Calculated properties

- an In dangling bond (backed by two P and one O) near the interface of Al2O3 on In-terminated InP(001), 0.5 Å into the InP from interface 1, the upper cation-terminated (001) face of InP against Al2O3, total charge +1, reaction: In-H → bare In + H in a nearby bond: r2SCAN meta-GGA (remark: one path at one site in one model; the bonds that change differ from those named; not checked against measurements) energy of the transition state relative to the neutral passivated site alone and a hole at the valence edge of InP 0.74 eV, energy of the final state relative to the neutral passivated site alone and a hole at the valence edge of InP 0.04 eV